Simulation summary

According to HSE06, a Na–Na defect pair (Na_Sr–Na_Sr) in tetragonal strontium titanium oxide (charge -1, spin 1/2, about C1 symmetry, nucleus: O with 2 Ti at 2.07 Å and 2 Sr at 2.75 to 2.79 Å, with the most spin) (remark: this charge is never the stable one; some of the distortion may be the host's own) has a net p spin on the atom (in its PAW sphere) of 0.612 electrons.
At the HSE06 level, Ag substituting for Zr in baddeleyite (zirconium oxide) (charge 0, spin 1/2, about C1 symmetry, nucleus: O with 2 Zr at 2.08 to 2.12 Å and 1 O at 2.36 Å, with the most spin) (remark: a lower, rearranged state exists) shows a net p spin on the atom (in its PAW sphere) of 0.643 electrons.
At the HSE06 level, a Mg–P defect pair (Mg_Si–P_Si) in β-trisilicon tetranitride (charge 0, spin 1/2, about C1 symmetry, nucleus: N with 3 Si at 1.73 to 1.75 Å, 2.75 Å from the atom with the most spin) shows a net p spin on the atom (in its PAW sphere) of 0.020 electrons.
At the HSE06 level, Pd substituting for Hf in monoclinic hafnium dioxide (charge +2, spin 1, about C1 symmetry, nucleus: O with 3 Hf at 2.16 to 2.22 Å, 2.61 Å from the atom with the most spin) shows a net p spin on the atom (in its PAW sphere) of 0.648 electrons.
At the HSE06 level, an Al–Si defect pair (Al_B–Si_B) in h-boron nitride (at the measured lattice, charge 0, spin 1/2, about C1 symmetry, nucleus: N with 1 B at 1.41 Å, 1 Si at 1.68 Å and 1 Al at 1.75 Å, 1.68 Å from the atom with the most spin) shows a net p spin on the atom (in its PAW sphere) of 0.061 electrons.
At the HSE06 level, S on N's site next to Zn on Al's site in wurtzite AlN (P63mc) (charge +1, spin 1/2, about Cs symmetry, nucleus: N with 3 Al at 1.91 Å and 1 Zn at 2.14 Å, with the most spin) shows a net p spin on the atom (in its PAW sphere) of 0.396 electrons.
According to HSE06, a Li–vacancy defect pair (Li_Ga–V_O) in beta-gallia (#12) (charge -1, spin 1/2, on the O site with 3 Ga at a mean 1.91 Å and the Ga site with 6 O at a mean 2.00 Å, about C1 symmetry, nucleus: O with 3 Ga at 1.84 to 1.95 Å, 3.53 Å from the atom with the most spin) (remark: this charge is never the stable one) has a net p spin on the atom (in its PAW sphere) of 0.010 electrons.
At the HSE06 level, Mn on Sn's site in rutile SnO2 (P42/mnm) (charge +1, spin 2, about C2v symmetry, nucleus: O with 1 Mn at 2.05 Å and 2 Sn at 2.25 Å, 2.05 Å from the atom with the most spin) shows a net p spin on the atom (in its PAW sphere) of 0.681 electrons.